Task: estimate the HSE03 result for ordered Al₀.₅In₀.₅ [No. 51] (remark: doubtful: it includes the strain energy of another functional's geometry).
Answer: energy of mixing from Al and In in the P63/mmc structure 167.3 meV/atom